Computed values

At the r2SCAN-D4//rev-vdW-DF2 level, solid Sc(C12H22NO2)3 (C12H22NO2 has SMILES CCC(C=C([O-])C(C)(C)C)=NCCOC) (P21/c molecular solid, 4 f.u. in each primitive cell, hypothetical packing borrowed from the analogous erbium compound) (remark: the same calculation in rev-vdW-DF2 missed its lab check on differences between like compounds) shows a magnitude of the static lattice energy (vibrations neglected) of 164.9 kJ mol⁻¹, a ΔH_subl at 298 K (est., static energy less 2RT) of 159.9 kJ mol⁻¹ and a D4 London dispersion contribution to the sublimation energy (no vibrations) of 123.6 kJ mol⁻¹. According to DFT (r2SCAN), an O atom (bonded to 3 Ga; 2.78 Å from the defect) at an O vacancy (charge +2; the missing O was bonded to 3 Ga; nearest metals Ga at 2.2 Å, Ga at 2.5 Å, Ga at 2.6 Å, Ga at 3.1 Å and Zn at 3.1 Å) in amorphous Ga-Zn oxide (Ga:Zn = 5:1) (remark: not checked against measurements; a learned potential made the glass; without the cell's charged background, about 0.2 eV higher per unit of positive charge; with the core hole its sign may differ) has an initial-state O 1s core-level binding energy shift relative to the O average in the defect-free film of 0.62 eV and an initial-state O 1s core-level shift (CLS) from the same atom's binding energy in the pristine structure of 0.41 eV. According to rev-vdW-DF2, an ordered monolayer of the carboxylic acid C13H26O2 (R-COOH → RCOO* + ½ H2, R = dodecyl) on clean NiAl(110) surface (grafting density 3.46 molecules/nm², 2 per simulation cell) (remark: this kind of calculation missed its lab check; such changes were mostly too negative) has a work-function modification Δϕ due to the coating of -1.58 eV. According to r2SCAN+rVV10 on rescaled r2SCAN geometries, I at a vacancy trap on the Ti sublattice of TiSi2 [Cmcm, #63] (I surrounded by 10 Si and 3 Ti, one Si transferred from the Si to the Ti sublattice, including the cost of creating the vacancy, relative to I in gas-phase I2 and pure elemental Ti) (remark: not checked against measurements) has a solution energy without ZPE correction of 8.28 eV and a ΔE_sol (with r2SCAN ZPE correction) of 8.31 eV. According to DD-r2SCAN, a Ni substitutional on Y in cubic Y2O3 [Ia-3, #206] (Y site, CN = 6 (O), d_avg = 2.28 Å, M = 1 μB (q = -2), 0 μB (q = -3), metastable at q = -2) (remark: it has rearranged away from the named sites) has a (2−/3−) thermodynamic transition level above the valence band edge of 6.27 eV and a (2−/3−) thermodynamic transition level below the conduction band edge of 0.55 eV. At the rev-vdW-DF2 level, S_Sc in ScSi(010) (Sc termination, depth 2.6 Å) (unit-cell axes c < a < b, S not retained on the lattice site) (remark: run without spin, though it may be magnetic) shows a S height above the topmost atoms of the clean surface of -3.67 Å, an off-center displacement of S of 1.04 Å, a shortest d(S–Si) of 2.13 Å, a S Bader charge of -1.30 e and a maximum host-atom displacement of 0.41 Å. According to DD-RSH-CAM, a Zr substitutional on Mg in MgZnSe2 [P-4m2, #115] (chemically ordered alloy) (remark: less sure for a partly filled d or f shell) has a (2+/+) thermodynamic transition level above the valence band edge of 1.88 eV, a (2+/+) thermodynamic transition level below the conduction band edge of 1.87 eV, a (+/0) thermodynamic transition level above the valence band edge of 3.03 eV and a (+/0) thermodynamic transition level below the conduction band edge of 0.72 eV. According to RPBE//r2SCAN+rVV10, the reaction Fe* + 3 F* + SiBr4(g) → Fe vacancy + FeF2Br(g) + SiFBr3(g) at a top Fe atom (originally bonded to 5 F) on FeF3(01-12) (5-fold-coordinated site) (1.33 nm² supercell) (remark: r2SCAN+rVV10 missed its lab check on which materials etch) has an overall reaction energy per atom removed of 1.64 eV. At the harmonic transition-state theory on r2SCAN+rVV10//rev-vdW-DF2 level, the reaction CH3CH(CH3)NH* → CH3CH(CH3)N* + H* on Ni/Si-terminated NiSi(010) (axes b < a < c) (remark: the same calculation in rev-vdW-DF2 missed its lab check on barriers) shows a decadic logarithm of the forward rate coefficient in s⁻¹ at 200 °C of 2.9, a decadic logarithm of the forward rate coefficient in s⁻¹ at 300 °C of 4.8, a decadic logarithm of the forward rate coefficient in s⁻¹ at 400 °C of 6.1 and a log10 of the backward rate constant in site⁻¹ s⁻¹ at 300 °C and unit coverages of 0.6. According to HISS, a Si dangling bond (backed by three Si) with added S near the interface of HfO2 on Si(001) (0.6 Å into the Si from interface 1, the upper (001) face of Si against HfO2) (remark: one site in one model; shallow levels aren't counted; a lower structure may be missing; the passivant also bonds to other atoms; the defect moves or rebonds away from this site) has a charge state of lowest formation energy over the whole Si band gap of 0.00 e. At the rev-vdW-DF2 on r2SCAN+rVV10 geometries level, one H2O molecule in non-crystalline GeO2 (at the bottleneck of one simulation cell, centered 2.72 Å from the nearest atom of the unperturbed glass, shortest guest–host contact H···O 1.99 Å) (remark: not checked against measurements; a learned potential made the glass; what the saddle joins is unconfirmed; one of the path's saddles is unconfirmed, so the barrier may be too low; a lower path may be missing) shows a permeation energy barrier ΔE_perm (top of the easiest pathway through the glass, with the free gas as zero) of -0.23 eV and a diffusion barrier (highest point on the lowest-barrier path through the glass, relative to the lowest-energy site) of 0.66 eV. At the ωB97M-V/SMD//B3LYP-D4 level, cleavage of the B–N bond between B(NH2)2 and NHB(NH2)2 by acid (H3O⁺) hydrolysis (aq), cluster model of BN (1 M etchant, 3 more waters treated explicitly, associative channel) (remark: this method missed its lab check; in ωB97M-V/SMD it lies below a neighboring minimum, so is no barrier from that side) shows a free energy of the H-transfer transition state TS4 relative to the isolated reactants at 25 °C of -23.0 kJ mol⁻¹ and a TS5 Gibbs free energy w.r.t. reactants at infinite separation (H transfer, 25 °C) of -25.2 kJ mol⁻¹.